Calculated properties

| Crystal | Space group | System | Method | Remark | Result |
|---|---|---|---|---|---|
| CuGeP2 | - | (110)-oriented film, film thickness ~8 Å, plane indexed on the ordered lattice, As replacing the outermost P atoms | HISS | doubtful | computed smallest direct gap 0.464 eV |
| Ag2Au8Cr | P-1, no. 2 | (100) slab, 9.8 Å thick film | DFT-PBEsol | not the ground state | total magnetic moment per atom 0.36 μ_B/atom |
| Rh3Ti2Mg | P4/mmm, no. 123 | neutral B interstitial (B_i), pure-element reservoirs, 24-atom supercell | DFT-HSE06 | doubtful: it includes the strain energy of another functional's geometry | ΔE_f 1.47 eV |
| Ge2Bi2S2Te3 | R3m, no. 160 | - | DFT-HSE06 | doubtful: it includes the strain energy of another functional's geometry | heat of formation -0.12 eV per atom |
| Na2LaSbTe2S2 | P2/m | - | DFT-PBEsol | - | Debye temperature from elastic constants 226.1 K |
| Sr3BaSb2O | I4mm, no. 107 | N incorporated on the O sublattice (NO), 1 in every 5 substituted | DFT-r2SCAN | - | cell length a 5.041 Å; lattice constant c 17.76 Å; mean dopant–neighbour distance over the 5 closest atoms 2.534 Å; change in cell volume per atom 0.437 % |
| Co2MgP2 | I4/mmm, no. 139 | Sr incorporated on the Mg sublattice (SrMg), 1 in every 5 substituted | DFT-PBEsol | - | density of states N(E) averaged over approximately E_F ± 0.4 eV 0.579 states/eV per atom; spin polarization ratio near the Fermi energy 5.52 %; net μ_spin per cell 3.67 μB; maximum atom-resolved spin moment 0.376 μB |
| BiCuAuIn | P3m1, no. 156 | (11-20) slab, 4.3 Å thick film | DFT-HSE06 | - | work function φ 4.54 eV |
| Cd2Tl3I7 | Pbam, no. 55 | (010) slab, 14.7 Å thick film | DFT-PBEsol | - | computed smallest direct gap 2.025 eV |
| Ir4ZrCaSi4 | P4/mmm, no. 123 | Pd incorporated on the Ir sublattice (PdIr), 1 in every 12 substituted | DFT-HSE06 | doubtful: it includes the strain energy of another functional's geometry | ΔE_sub 0.67 eV |
| PdSrP | I41md, no. 109 | (100) slab, 6.3 Å thick film | MS1 | - | density of states N(E) averaged over approximately E_F ± 0.2 eV 0.698 states/eV per atom |
| NiTaHf2 | P4/mmm, no. 123 | (110) slab, 13.2 Å thick film | DFT-r2SCAN | - | density of states N(E) averaged over approximately E_F ± 0.2 eV 0.889 states/eV per atom |